NaCl-type AlN with Sc substituting 16.7% of the cations (stress-free, one quasi-random Al40Sc8N48 cell) was studied in HSE06 on r²SCAN+rVV10 geometries (remark: the same calculation in r2SCAN+rVV10 missed its lab check), where its energy relative to the wurtzite phase equals 192.3 meV per formula unit.
Within r²SCAN+rVV10, Si-doped zinc-blende GaN (6.25% of cation sites) with 2.08% compensating cation vacancies (stress-free, one quasi-random Ga44Si3N48 cell) (remark: not checked against measurements) is found to have an energy relative to the wurtzite phase of 19.7 meV per formula unit.